DFT results

Compound	Symmetry	System	Theory	Theoretical band gap [eV]	measured
Mg2BeHgZn2Te6	C2	-	DD-r2SCANH	2.4	-
lithium aluminum fluoride Li2AlF5	P4/mmm	-	HSE06	8.1	-
intermetallic Co3RhFe2Ga2	Fmmm	-	HSE06	0.0	-
CsS	Immm	-	HSE06	2.7	-
Mg3AsBr3	Pm	-	HSE06	2.4	-
intermetallic Pd4Ni	Immm	cell parameters taken from Rh4Ni	PBEsol	0.0	-
c-BN	-	(111)-plane biaxial strain: +0.5%	DD-RSH-CAM	6.6	unstrained BN (zincblende, F-43m): band gap 6.2 eV (298 K)
intermetallic Y2ZnIn	Fm-3m	(110)-plane biaxial strain: +0.5%	vdW-DF-cx	0.0	-